Calculations on 2H-barium nickel trioxide with PBEsol yield a mean electron effective mass of 1.29 electron masses. Calculations on Li3AcAs2 [P-3m1] with r2SCAN yield a formation energy of -1.16 eV per atom.